Computed values

compound & symmetry & functional & mean atomic volume [Å3/atom] \\
\hline
VTiSiC3 & P3m1 & PET-OMAD-S (machine-learned potential) & 11.5 \\